PBEsol gives Si8CGe7 [No. 5] ((001) biaxial strain, ε∥ = +1.5%, ε⊥ = 0) (remark: doubtful: the gap is so narrow that the bands may be inverted) an electron effective mass of 0.28 m_e. r2SCAN+rVV10 predicts that Bi5Sb3Se12 [No. 6] has an electron effective mass of 0.36 m_e.